α-quartz SiO<sub>2</sub>, Pt at the Si position, lowest formation energy configuration for each q by HSE06 hybrid DFT (remark: a doubtful state; the supercell may bias an open shell's anisotropy; depends on the cell's size; not checked against measurements) -> hydrostatic strain-induced shift in formation energy for charge state q = -1 at ΔV/V = -1.5%, with E<sub>F</sub> at the valence band maximum 116 meV, hydrostatic strain-induced shift in formation energy for charge state q = -1 at ΔV/V = +1.5%, with E<sub>F</sub> at the valence band maximum -108 meV, change in defect formation energy at -2% biaxial strain in the (001) plane for charge state -1, with the Fermi level at the VBM 218 meV, change in defect formation energy at +2% biaxial strain in the (001) plane for charge state -1, with the Fermi level at the VBM -175 meV, E<sub>form</sub>(ε = -1%) − E<sub>form</sub>(ε = 0), uniaxial σ ∥ [100], q = -1, E<sub>F</sub> = E<sub>V</sub>, lowest-energy orientation -7 meV, E<sub>form</sub>(ε = +1%) − E<sub>form</sub>(ε = 0), uniaxial σ ∥ [100], q = -1, E<sub>F</sub> = E<sub>V</sub>, lowest-energy orientation -97 meV